Simulation summary

Compound, Case, Functional, Remark, Result
clean Ta(110), "C atom (in C10H8Mg; bonded to H and 2 C, and to Ta of the surface; one of 2 alike) of reacted MgCp2 (split into C10H8Mg (on Ta) and 2 × H (on Ta)), at a coverage of 0.81/nm²", RPBE ΔSCF on r²SCAN+rVV10 geometries, "its lab check passed, but had no case like this; other products may be lower", "E_B(C 1s) (E_F = 0, calibrated to one experimental line) 283.91 eV"
α-cristobalite SiO₂(101) with 4.9 Q³ silanols/nm², "C atom (in a molecule with no bond to the surface; bonded to O and Co; one of 6 alike) of intact adsorbed dicobalt hexacarbonyl tert-butylacetylene, at a coverage of 0.61/nm²", HSE06 ΔSCF on r²SCAN+rVV10 geometries, "its lab check passed, but had no case like this; less sure, as electrons probably drifted into a level that the hole pulls down", BE(C 1s) relative to E_vac of the surface prior to adsorption (single-line experimental calibration) 293.23 eV
"AlN(0001), with three F for every four top Al atoms", "C atom (in CH3; bonded to 3 H, and to Al of the surface) of reacted InMe3 (split into C2H6In (on Al and F) and CH3 (on Al)), coverage 1.00 per nm²", r²SCAN ΔSCF on r²SCAN+rVV10 geometries, "its lab check passed, but had no case like this; the slab has an unscreened polarization field; the slab's own field lowers the top's lines by roughly 0.55 eV against the substrate's; other products may be lower", BE(C 1s) relative to E_vac of the surface prior to adsorption (single-line experimental calibration) 288.58 eV
β-Si3N4(0001) with 6.0 NH2 and 6.0 NH per nm², "C atom (in a molecule with no bond to the surface; bonded to 2 H, C and Si) of intact adsorbed Si(nPr)(OMe)3, coverage 0.67 per nm²", r²SCAN ΔSCF on r²SCAN+rVV10 geometries, "its lab check passed, but had no case like this", BE(C 1s) relative to E_vac of the surface prior to adsorption (single-line experimental calibration) 288.99 eV
(2×1)-reconstructed Si(100) surface with each dimer atom capped by one F, "C atom (bonded to 3 H and N; C-N 1.44 Å; one of 6 alike) of intact adsorbed Zr(NMe2)4, at a coverage of 0.85/nm²", HSE06 ΔSCF on r²SCAN+rVV10 geometries, "its lab check passed, but had no case like this; at best metastable, as a reacted form is lower", BE(C 1s) relative to E_vac of the surface prior to adsorption (single-line experimental calibration) 291.53 eV
bare monoclinic HfO2(-111), "C atom (bonded to 3 F and C) of intact adsorbed CF3COOH, coverage 0.76 per nm²", PBEsol ΔSCF on r²SCAN+rVV10 geometries, "its lab check passed, but had no case like this; at best metastable, as a reacted form is lower; a bond of the surface opens", BE(C 1s) relative to E_vac of the surface prior to adsorption (single-line experimental calibration) 296.88 eV
clean Mo(110), "C atom (bonded to H, 2 C and Pt, and to Mo of the surface) of intact adsorbed Pt(MeCp)Me3, at a coverage of 0.89/nm²", r²SCAN ΔSCF on r²SCAN+rVV10 geometries, "its lab check passed, but had no case like this; partly dissociated, with a bond stretched by over 18%", "E_B(C 1s) (E_F = 0, calibrated to one experimental line) 284.31 eV"
clean Cu(111), "C atom (bonded to 2 H and 2 C; one of 2 alike) of intact adsorbed trimethyl(pyrrolidino)silane, at a coverage of 0.67/nm²", r²SCAN ΔSCF on r²SCAN+rVV10 geometries, "its lab check passed, but had no case like this", "E_B(C 1s) (E_F = 0, calibrated to one experimental line) 284.72 eV"